Q: What does r²SCAN give for Sr2IrZn (P21/m)?
A: The average distance from the Ir site to its 2 nearest neighbors is 2.506 Å.

Q: What does r2SCAN+rVV10 give for Ir$_2$O$_2$BrCl$_3$ (C2)?
A: The average distance from the Ir site to its 2 nearest neighbors is 1.892 Å.